First-principles data

Crystal & Symmetry & Case & Method & Remark & Surface energy [J/m^2] \\
\hline
(100) triclinic Ni$_6$Ir$_2$Mn surface & No. 2 & 8.6 Å film & DFT-PBEsol & not the ground state & 3.20 \\
(100) tetragonal ZnAg$_2$SiO$_4$ surface & No. 82 & 12.4 Å film & MS0 & doubtful: it includes the strain energy of another functional's geometry & 0.79 \\
(100) orthorhombic Sn$_2$AuNi surface & No. 59 & 5.8 Å film & DFT (LDA) & doubtful: it includes the strain energy of another functional's geometry & 0.91 \\
(100) tetragonal Au$_3$BaSi surface & No. 107 & 7.0 Å film & r2SCAN+SOC & doubtful: it includes the strain energy of another functional's geometry & 0.74 \\
MoIr4Cu3Al4 & C2 & (100) surface, 8.1 Å film & vdW-DF & doubtful: it includes the strain energy of another functional's geometry & 1.94 \\
(010) orthorhombic BaO$_3$ surface & No. 41 & 14.3 Å film & DFT (r2SCAN) & - & 0.41 \\
(100) orthorhombic GaInSSe surface & No. 31 & 3.9 Å film & PET-MAD-S 1.6+D3(BJ) (machine-learned potential) & - & 0.42 \\
(10-10) hexagonal Sn$_3$NiRh$_2$La$_3$ surface & No. 189 & 12.9 Å film & DFT (r2SCAN) & - & 1.10 \\